Calculated properties

* trigonal LiZn₂ScS₄ in P-3m1, No. 164, temperature: 1200: PET-MAD, by classical dynamics average coefficient of linear thermal expansion between 300 K and 1200 K from MD simulations using a universal machine-learning potential 16.9 ×10⁻⁶ K⁻¹